Simulation summary

Within HSE06 ΔSCF on r²SCAN+rVV10 geometries, a surface Hf atom (bonded to 5 O, and to Cl of the adsorbate; 0.9 Å below the adsorbate-free surface's top heavy atom; Hf-O 1.97 to 2.45 Å, Hf-adsorbate Cl 2.76 Å; one of 2 alike) beside reacted Si2Cl6 (split into Cl4Si2 (on O) and 2 × Cl (on Hf)) on pristine monoclinic HfO2(001) (surface concentration Γ = 0.95 nm⁻²) (remark: its lab check passed, but had no case like this; the surface is metastable, as it has a lower form; other products may be lower; less sure for a transition metal in a compound) is found to have a core-level Hf 4f7/2 binding-energy shift (relative to the substrate's own line) of -0.30 eV.